{"formula": "tetragonal Sc4As2PSe", "sg": "P4/mmm, No. 123", "xc": "hybrid DFT (HSE06)", "theoretical VBM–CBM gap [eV]": 0.0}
{"formula": "AlB2", "sg": "P6/mmm", "xc": "HSE12", "theoretical VBM–CBM gap [eV]": 0.0}
{"formula": "monoclinic Si2HCl5", "sg": "P2_1/c, No. 14", "case": "P = 1 GPa", "xc": "HSE06+D3(BJ)", "theoretical VBM–CBM gap [eV]": 5.9}
{"formula": "SnGa2GeP4", "sg": "Fmm2", "case": "on the lattice of SnIn2GeP4", "xc": "rMS-RPBEl", "theoretical VBM–CBM gap [eV]": 0.0}
{"formula": "tetragonal Cu2MnGeS4", "sg": "I-42m, No. 121", "case": "-1% (001) biaxial strain", "xc": "hybrid DFT (HSE06)", "theoretical VBM–CBM gap [eV]": 1.7, "experiment": "unstrained Cu2MnGeS4 (Pmn21): band gap = 1.9 eV"}
{"formula": "monoclinic CCl3F3Ge", "sg": "C2/m, No. 12", "xc": "DFT (LDA)", "theoretical VBM–CBM gap [eV]": 4.7}
{"formula": "orthorhombic ordered Ga0.75Al0.25P0.25As0.75", "sg": "Pmm2, No. 25", "xc": "r2SCANh", "theoretical VBM–CBM gap [eV]": 2.0}
{"formula": "tetragonal HfVRuNi", "sg": "P4mm, No. 99", "case": "same cell size and shape as HfTiRuNi", "xc": "DFT (r2SCAN)", "theoretical VBM–CBM gap [eV]": 0.0}
{"formula": "rhombohedral KAgC2N2", "sg": "R-3m, No. 166", "xc": "AM05", "theoretical VBM–CBM gap [eV]": 3.6}
{"formula": "cubic hydrogen bromide (HBr)", "sg": "Fm-3m, No. 225", "case": "P = 1.5 GPa", "xc": "hybrid DFT (HSE06)", "theoretical VBM–CBM gap [eV]": 0.0}
{"formula": "MgIn2S4", "sg": "I422", "case": "at 4 GPa", "xc": "M11", "theoretical VBM–CBM gap [eV]": 6.6}
{"formula": "trigonal CoNi3Sn2", "sg": "P-3m1, No. 164", "case": "under biaxial strain of -3.6% in the (0001) plane, other dimensions fixed", "xc": "HISS", "theoretical VBM–CBM gap [eV]": 0.0}